DFT-PBEsol run on Ba2CoGa (space group R3m) (remark: without LO-TO splitting) finished: highest-frequency Γ mode without LO–TO splitting = 201 1/cm
DFT-HSE06 run on SrAu3Ga2 (space group P6/mmm) (remark: without LO-TO splitting) finished: highest-frequency Γ mode without LO–TO splitting = 180 1/cm
MACE-MPA-0 (machine-learned potential) run on V6PtIn (space group Pm-3) (remark: without LO-TO splitting) finished: highest-frequency Γ mode without LO–TO splitting = 220 1/cm
DFT-r2SCAN run on LaMgNi2Ga2 (space group P-3m1), at 3 GPa (remark: without LO-TO splitting) finished: highest-frequency Γ mode without LO–TO splitting = 321 1/cm
vdW-DF3-opt1 run on L12 Pt3In (space group Pm-3m), uniaxial strain ε = +3.6% along [001] (remark: without LO-TO splitting) finished: highest-frequency Γ mode without LO–TO splitting = 180 1/cm
DFT-r2SCAN run on Pb7SnTe8 (space group Fm-3m) (remark: without LO-TO splitting) finished: highest-frequency Γ mode without LO–TO splitting = 108 1/cm
DFT-HSE06 run on BeCdGe2As4 (space group I-4), uniaxial strain ε = +1% along [001] (remark: without LO-TO splitting) finished: highest-frequency Γ mode without LO–TO splitting = 480 1/cm
DFT-PBEsol run on ScCoFeGe2 (space group I-4m2) (remark: without LO-TO splitting) finished: highest-frequency Γ mode without LO–TO splitting = 348 1/cm